Computed values

Ca3Ni3Zn8 (Immm) was studied in r2SCAN meta-GGA, where its ρλ along the worst axis equals 20.4 ×10⁻¹⁶ Ω m².
Within r2SCAN+rVV10, Na4CaGe2Se6 (C2) is found to have a V/N of 24.8 Å³/atom.
LiAgPbBr$_{4}$ (Imma, #74) was studied in r2SCAN with spin–orbit coupling, where its electronic band gap at the r2SCAN+SOC level equals 2.79 eV.
La$_{4}$Zn$_{3}$In$_{5}$ (Pm, #6) was studied in r2SCAN meta-GGA, where its ρλ along the worst axis equals 54.7 ×10⁻¹⁶ Ω m².
Within r2SCAN meta-GGA, CaPbMo$_{2}$O$_{8}$ (P$\bar{3}$m1, #164) is found to have a r2SCAN E$_{g}$ w/o SOC of 3.87 eV.
Within r2SCAN meta-GGA, Ca5Au4Bi (P4/mmm) is found to have an interband part of Im ε(ω) at a photon energy of 0.5 eV of 60, an interband part of Im ε(ω) at a photon energy of 0.75 eV of 19, an interband part of Im ε(ω) at a photon energy of 1 eV of 8.0, an interband part of Im ε(ω) at a photon energy of 1.25 eV of 6.4, an interband part of Im ε(ω) at a photon energy of 1.5 eV of 6.6 and an interband part of Im ε(ω) at a photon energy of 2 eV of 6.5.
Within r2SCAN meta-GGA, CrMn$_{2}$Zn (P4/mmm, #123) is found to have a site-projected magnetic moment of Cr of -2.97 Bohr magnetons, a site-projected magnetic moment of Mn of 3.72 Bohr magnetons and a site-projected magnetic moment of Zn of -0.07 Bohr magnetons.
Sc$_{12}$Ni$_{6}$P (Im$\bar{3}$, #204) was studied in r2SCAN meta-GGA, where its shear modulus G equals 31.6 GPa, its Young's modulus (Y) equals 83.9 GPa, its Poisson coefficient equals 0.33, its crystal density equals 4.33 g/cc, its bulk modulus equals 81.9 GPa and its A^U equals 0.09.
SrMnRuP$_{2}$ (I$\bar{4}$m2, #119) was studied in r2SCAN meta-GGA, where its Bader volume averaged over Sr sites equals 18.5 Å³, its Bader volume averaged over Mn sites equals 11.4 Å³, its Bader volume averaged over Ru sites equals 17.9 Å³ and its Bader volume averaged over P sites equals 21.9 Å³.
Nb2Ni2Pd (P4/mbm) was studied in r2SCAN meta-GGA, where its interband part of Im ε(ω) at a photon energy of 3 eV equals 27 and its interband part of Im ε(ω) at a photon energy of 5 eV equals 11.
CaIr$_{2}$Al$_{2}$ (P4/nmm, #129) was studied in r2SCAN meta-GGA, where its Ir 5d orbital occupancy per atom equals 8.4, its Ir 5d-band center vs. E$_{F}$ (occupied states) equals -2.58 eV, its Al 3p orbital occupancy per atom equals 2.1 and its Al 3p-band center vs. E$_{F}$ (occupied states) equals -3.44 eV.
Within r2SCAN meta-GGA, Mg2Ni2Ga (Immm) is found to have a formation energy from the elements of -0.28 eV atom⁻¹.